Calculated properties

Li2NbSe2 in P-4m2, +2.4% biaxial strain in the (001) plane, other dimensions held / DFT (LDA) / electronic density of states near the Fermi level (within about 0.2 eV): 0.792 states/eV per atom
TaVSe5 in I4mm / PBEsol+U / electronic density of states near the Fermi level (within about 0.2 eV): 0.492 states/eV per atom / spin polarization ratio near the Fermi energy: 52.92 % / maximum spin magnetic moment on a single atom: 1.518 μB
TaReS2Se2 in P3m1, No. 156 / SCAN / electronic density of states near the Fermi level (within about 0.2 eV): 0.707 states/eV per atom / maximum spin magnetic moment on a single atom: 0.001 μB
BaFe2ZrO6 in P4/mmm / DFT-PBE / electronic density of states near the Fermi level (within about 0.2 eV): 0.544 states/eV per atom / spin polarization ratio near the Fermi energy: -54.90 %